{"compound": "(0001) surface of β-Si3N4 terminated by F (6.0 nm⁻²) and NH (6.0 nm⁻²)", "system": "etch step (*N)2SiF2 + COF2(g) → (*N)SiF3 + *N(COF) (COF2 breaking the Si-N back bond; once the site has reacted with 1 HF; the site also has a dative bond to *NH2), simulation box with 1.50 nm² in-plane area", "method": "RPBE//r2SCAN+rVV10", "remark": "not checked against measurements; other bonds change too", "ΔE_r for the best of the sites examined (separated reactants to product) [eV]": 1.00}
{"compound": "hydroxylated α-cristobalite SiO2(101) (single silanols, 4.9 OH/nm²)", "system": "reaction O-AlMeCl* + H → O-AlCl(CH2)* + H2 (hydrogen abstraction by a radical; following O-H* + AlMe2Cl → O-AlMeCl* + CH4; the grafted Al is bonded to one O and one OH of the surface), simulation box cross-sectional area: 1.63 nm2", "method": "r2SCAN+rVV10", "remark": "not checked against measurements", "E(separated products) − E(separated reactants) [eV]": -0.19, "ΔE (separated reactants → adsorbed products, before desorption) [eV]": -0.28, "desorption energy E_des of the gaseous product [eV]": 0.08}
{"compound": "reaction Al(N(CH3)2)2(Me-amd)* → Al(N(CH3)2)(Me-amd)* + N(CH3)2* on Al-terminated Ni2Al3(10-11)", "system": "Me-amd: N,N'-dimethylacetamidinate", "method": "r2SCAN+rVV10//rev-vdW-DF2", "remark": "this method puts whole depositions too far uphill", "ΔE_r (each adsorbed species calculated separately) [eV]": -0.30}
{"compound": "the reaction HCOOH* → COOH* + H* on Mo(110) precovered with 1.1 PhMe per nm²", "system": "1.75 nm² cell", "method": "r2SCAN+rVV10//rev-vdW-DF2", "remark": "not checked against measurements", "ΔE_r (each adsorbed species calculated separately) [eV]": -0.56}